tetragonal Li1 O2 Rb5 Te1 (space group P4/mmm), N-for-Te substitution by HSE06 → (+/0) level relative to the valence band maximum 1.21 eV, (+/0) level's depth below the conduction band minimum 0.75 eV